First-principles data

an α-In2Se3-type monolayer of Al2Te3, uniform polarization reversal at fixed lattice, starting with the fourfold metal below and sixfold above, s is the path length over all atoms; r2SCAN+rVV10 (remark: not checked against measurements); electrostatic potential difference at s = 2.07 Å (top vacuum minus bottom vacuum) -0.64 V; electrostatic potential difference at s = 2.32 Å (top vacuum minus bottom vacuum) -0.40 V; electrostatic potential difference at s = 2.61 Å (top vacuum minus bottom vacuum) 0.00 V